Calculated properties

the reaction CHCHCHCHCCHC* → CHCCHCHCCHC* + H* on Ru(10-11) was studied in optB88-vdW//rev-vdW-DF2 (remark: not checked against measurements), where its reaction energy E_rxn, non-interacting separate adsorbates equals -0.27 eV.
An In-for-Sn substitution adjacent to a missing O atom in tetragonal rutile tin dioxide (in the q = +1 charge state) was studied in r²SCAN, where its O Bader charge (mean of 3 atoms, 3.2 Å from defect centre) equals -1.28 e, its O Bader charge (mean of 2 atoms, 3.8 Å from defect centre) equals -1.27 e, its Bader effective charge of an individual Sn atom at a distance of 4.0 Å from the defect center equals 2.59 e, its Bader effective charge of an individual O atom at a distance of 4.1 Å from the defect center equals -1.27 e and its Bader effective charge of an individual O atom at a distance of 5.1 Å from the defect center equals -1.29 e.
*CH3CH2CH3 → *CH3CH2CH2 + *H on the Al/Co-terminated CoAl(110) facet was studied in r2SCAN+rVV10//rev-vdW-DF2 (remark: the same calculation in rev-vdW-DF2 missed its lab check; the slab's lower magnetic state isn't used), where its E_TS − E_IS, with the adsorbed reactant as initial state equals 0.58 eV and its transition-state energy relative to the gas-phase reactant equals 0.15 eV.
the aqueous [HfF2(OH)3(H2O)]⁻ ion (geometry: octahedral, multiplicity: 1) was studied in ωB97M-V/SMD//B3LYP-D4 with no outer waters, where its smallest Wiberg bond order among the Hf–F bonds equals 0.58, its largest WBI among the Hf–F bonds equals 0.59, its lowest Hf–OH Wiberg bond index equals 0.71, its highest Wiberg bond index (WBI) between Hf and a hydroxide ligand equals 0.79 and its Hf–O(H2O) WBI equals 0.26.